Computed values

Task: estimate the DFT-r2SCAN result for cubic Zn3MnSe4 (P-43m, #215).
Answer: ρ 5.03 g/cm³, decomposition energy ΔE_d (compound minus competing phases) 13 meV/atom and cohesive energy per atom 3.08 eV/atom

Q: What does r2SCAN+rVV10 give for YZnSn (P63/mmc)?
A: The ρ is 6.62 g/cm³, the decomposition energy ΔE_d (compound minus competing phases) is -60 meV/atom, the cohesive energy per atom is 3.87 eV/atom and the N(E_F) is 0.16 per eV per atom.

Task: estimate the DFT-r2SCAN result for Y6IrHg5 (Immm).
Answer: ρ 9.82 g/cm³, decomposition energy ΔE_d (compound minus competing phases) -6 meV/atom, cohesive energy per atom 3.49 eV/atom and N(E_F) 0.56 per eV per atom

Q: What does DFT-r2SCAN give for tetragonal Ti6C2O (P42/mnm, #136)?
A: The ρ is 4.73 g/cm³, the decomposition energy ΔE_d (compound minus competing phases) is 3 meV/atom, the cohesive energy per atom is 6.30 eV/atom and the N(E_F) is 0.50 per eV per atom.

Task: estimate the DFT-r2SCAN result for TiWRe (P4mm).
Answer: ρ 15.11 g/cm³, decomposition energy ΔE_d (compound minus competing phases) 75 meV/atom, cohesive energy per atom 7.02 eV/atom and N(E_F) 0.48 per eV per atom

Task: estimate the r2SCAN+rVV10 result for Li3Ba2AgBi4 (P-4m2).
Answer: ρ 7.39 g/cm³, decomposition energy ΔE_d (compound minus competing phases) -1 meV/atom, cohesive energy per atom 3.02 eV/atom and N(E_F) 0.35 per eV per atom

Task: estimate the DFT-r2SCAN result for Fe4GeAs3 (R3) (no spin).
Answer: ρ 8.41 g/cm³, cohesive energy per atom 3.59 eV/atom and N(E_F) 1.494 per eV per atom

Task: estimate the DFT-r2SCAN result for orthorhombic Zr2SnSi3 (Pmmn, #59).
Answer: ρ 5.75 g/cm³, decomposition energy ΔE_d (compound minus competing phases) 187 meV/atom, cohesive energy per atom 5.24 eV/atom and N(E_F) 0.23 per eV per atom

Task: estimate the r2SCAN+U result for monoclinic La2AlVO6 (P21/c, #14).
Answer: ρ 6.50 g/cm³ and decomposition energy ΔE_d (compound minus competing phases) 9 meV/atom

Q: What does DFT-r2SCAN give for Pd8InTe2 (C2/m)?
A: The ρ is 10.75 g/cm³, the decomposition energy ΔE_d (compound minus competing phases) is 10 meV/atom, the cohesive energy per atom is 3.98 eV/atom and the N(E_F) is 0.37 per eV per atom.

Task: estimate the r2SCAN+rVV10 result for trigonal Cs2TeO3 (P321, #150).
Answer: ρ 4.76 g/cm³, decomposition energy ΔE_d (compound minus competing phases) -113 meV/atom and cohesive energy per atom 3.77 eV/atom

Q: What does r2SCAN+rVV10 give for AsTeSe3 (P21/m)?
A: The ρ is 5.63 g/cm³, the decomposition energy ΔE_d (compound minus competing phases) is 85 meV/atom, the cohesive energy per atom is 2.72 eV/atom and the N(E_F) is 0.25 per eV per atom.

Task: estimate the DFT-r2SCAN result for monoclinic LiGe3SbTe5 (Cm, #8).
Answer: ρ 5.80 g/cm³, decomposition energy ΔE_d (compound minus competing phases) 49 meV/atom and cohesive energy per atom 2.92 eV/atom

Q: What does r2SCAN+rVV10 give for monoclinic AlIrSe4 (P2/m, #10) (no spin)?
A: The ρ is 7.10 g/cm³, the cohesive energy per atom is 4.17 eV/atom and the N(E_F) is 0.224 per eV per atom.

Q: What does r2SCAN+rVV10 give for trigonal Mg3MnTe4 (P-3m1, #164)?
A: The ρ is 5.16 g/cm³, the decomposition energy ΔE_d (compound minus competing phases) is 33 meV/atom and the cohesive energy per atom is 3.25 eV/atom.

Q: What does r2SCAN+U give for monoclinic HfVO4 (C2/m, #12)?
A: The ρ is 6.25 g/cm³ and the decomposition energy ΔE_d (compound minus competing phases) is 48 meV/atom.

Task: estimate the DFT-r2SCAN result for wulfenite (PbMoO4).
Answer: ρ 6.79 g/cm³, decomposition energy ΔE_d (compound minus competing phases) -87 meV/atom and cohesive energy per atom 5.28 eV/atom
In experiments on it, the density is 6.9 g/cm³ (scheelite type, single crystal).

Q: What does DFT-r2SCAN give for orthorhombic LiTaO3 (Pnma, #62)?
A: The ρ is 7.72 g/cm³, the decomposition energy ΔE_d (compound minus competing phases) is 111 meV/atom and the cohesive energy per atom is 6.45 eV/atom.
Experimentally, LiTaO3 (trigonal, R3c) has a density of 7.45 g/cm³ (single crystal, 298 K).

Q: What does DFT-r2SCAN give for BeSiSbP (Cc)?
A: The ρ is 3.89 g/cm³, the decomposition energy ΔE_d (compound minus competing phases) is 63 meV/atom and the cohesive energy per atom is 3.77 eV/atom.

Task: estimate the DFT-r2SCAN result for MgAl2Si2 (P-3m1).
Answer: ρ 2.35 g/cm³, decomposition energy ΔE_d (compound minus competing phases) 39 meV/atom, cohesive energy per atom 3.67 eV/atom and N(E_F) 0.13 per eV per atom

Task: estimate the HSEsol result for orthorhombic CsPrHgSe3 (Cmcm, #63).
Answer: ρ 6.09 g/cm³ and decomposition energy ΔE_d (compound minus competing phases) -22 meV/atom
Experimentally, it has a density of 6.153 g/cm³ (orthorhombic, 153 K, calculated from X-ray cell).

Task: estimate the DFT-r2SCAN result for tetragonal CuAl3Sb2Se2 (P-4m2, #115).
Answer: ρ 4.47 g/cm³, decomposition energy ΔE_d (compound minus competing phases) 92 meV/atom and cohesive energy per atom 3.55 eV/atom

Q: What does DFT-r2SCAN give for tetragonal KTbSe4 (P4/nbm, #125)?
A: The ρ is 5.25 g/cm³ and the decomposition energy ΔE_d (compound minus competing phases) is 10 meV/atom.

Task: estimate the DFT-r2SCAN result for tetragonal Cu2InAlSe4 (I-4, #82).
Answer: ρ 5.27 g/cm³, decomposition energy ΔE_d (compound minus competing phases) 4 meV/atom and cohesive energy per atom 3.64 eV/atom

Task: estimate the DFT-r2SCAN result for orthorhombic CaAuGa (Pnma, #62).
Answer: ρ 8.01 g/cm³, decomposition energy ΔE_d (compound minus competing phases) 7 meV/atom, cohesive energy per atom 3.55 eV/atom and N(E_F) 0.41 per eV per atom

Task: estimate the DFT-r2SCAN result for tetragonal Y5Ni2Sb (I4/mcm, #140).
Answer: ρ 5.81 g/cm³, decomposition energy ΔE_d (compound minus competing phases) 16 meV/atom, cohesive energy per atom 4.61 eV/atom and N(E_F) 0.81 per eV per atom

Task: estimate the DFT-r2SCAN result for orthorhombic Sr3Au4Si4 (Immm, #71).
Answer: ρ 7.89 g/cm³, decomposition energy ΔE_d (compound minus competing phases) 22 meV/atom, cohesive energy per atom 4.05 eV/atom and N(E_F) 0.43 per eV per atom

Q: What does r2SCAN+D4 give for GeSiSe3 (P21/c)?
A: The ρ is 4.30 g/cm³ and the decomposition energy ΔE_d (compound minus competing phases) is 124 meV/atom.

Task: estimate the DFT-r2SCAN result for tetragonal Ti6C2N (P42/mnm, #136).
Answer: ρ 4.68 g/cm³, decomposition energy ΔE_d (compound minus competing phases) 4 meV/atom, cohesive energy per atom 6.33 eV/atom and N(E_F) 0.57 per eV per atom

Q: What does DFT-r2SCAN give for Cs2PdAg2 (Immm)?
A: The ρ is 6.16 g/cm³, the decomposition energy ΔE_d (compound minus competing phases) is 89 meV/atom, the cohesive energy per atom is 2.20 eV/atom and the N(E_F) is 0.32 per eV per atom.

Q: What does r2SCAN+rVV10 give for trigonal Ho2O2S (P-3m1, #164)?
A: The ρ is 8.20 g/cm³ and the decomposition energy ΔE_d (compound minus competing phases) is -115 meV/atom.
Experiment gives Ho2O2S (P-3m1) a density of 8.02 g/cm³ (X-ray).

Q: What does DFT-r2SCAN give for monoclinic Ag2GeTe3 (Cc, #9)?
A: The ρ is 5.94 g/cm³ and the cohesive energy per atom is 2.83 eV/atom.